DFT results

Calculations on amorphous Zr61Ni39 with one nickel atom removed (mean across local environments, one per site) with r²SCAN (remark: not checked against measurements; a learned potential made the glass; only 2 sites gave a value; sites were chosen for an easy hop of the host's atom) yield a vacancy migration barrier via a neighboring Ni atom of 0.29 eV.